Formula & Symmetry & System & Method & Remark & Result \\
\hline
TiRuNi2Si5 & P3m1 & - & r²SCAN-L & doubtful: it includes the strain energy of another functional's geometry & ΔHf -0.35 eV/atom \\
InAlPAs & Pmm2 & +3% uniaxial strain along [001], other dimensions held & HSE06@PBE & - & calculated energy gap 1.56 eV \\